Q: What does RPBE give for CaNb2N2 (space group #166) (compare: mixture)?
A: The band gap in RPBE is 0.00 eV.